At the HISS level, a C dangling bond with three Si back-bonds and added NH2 near the SiO2 interface on the polar faces of 4H-SiC (1.0 Å into the 4H-SiC from interface 2, the C face, (000-1), of 4H-SiC against SiO2) (remark: one site in one model; shallow levels aren't counted; a lower structure may be missing; its depth differs with its charge) shows a trap charge state in equilibrium with EF at Ev of 4H-SiC of 1 e and a q(EF = EC), 4H-SiC of 0.00 e.